Calculated properties

LaF3(0001), top La atom (originally bonded to 9 F) carrying 3 OH (the surface has 3 F fewer), 1.33 nm² cell by r2SCAN+rVV10 => Bader partial charge on the lanthanum atom 2.36 e, combined Bader charge of the ligands -2.23 e, outward shift of the La atom 0.02 angstrom, shortest lanthanum–surface bond length 2.45 angstrom, number of unbroken bonds between the La atom and the surface 6
reaction Ru(tmm)(CO)3* → Ru(CH2C(CH)CH2)(CO)3* + H* on Al-terminated RuAl(100) precovered with 16.1 H per nm², 1.61 nm² cell, tmm: trimethylenemethane by harmonic transition-state theory on r2SCAN+rVV10//rev-vdW-DF2 (remark: the same calculation in rev-vdW-DF2 missed its lab check on clean surfaces' barriers; any barrier to entering the layer is left out; may be too fast, as any rise to the separated fragments isn't counted) => log10 of the reactive sticking probability at 300 °C, assuming no blocking by the layer 0.0
cubic GaN (No. 216), under uniaxial tension along [110], all other stress components relaxed by HSE06 on r2SCAN geometries (remark: on a coarse k-mesh that may miss the band edges) => bandgap at the r2SCAN peak stress 1.45 eV
ordered Hf0.5Zr0.5O2 (No. 4), Cr interstitial, atomically ordered alloy by hybrid DFT (HSE06) (remark: a lower state may be missing; this method missed its lab check on levels) => ZPL position for hole capture by a center of charge +2 3.54 eV, lattice reorganization energy λ (h⁺ capture, initial q = +2) 1.04 eV, avg. phonon energy (h⁺ capture at q = +2) 65 meV, lower bound on the electron–phonon coupling strength (Huang–Rhys S) for hole capture at defect charge +2 15.8, classical nonradiative hole-trapping barrier (defect charge +2 before capture) 1.52 eV, emission maximum assuming radiative hole capture by a center of charge +2 2.51 eV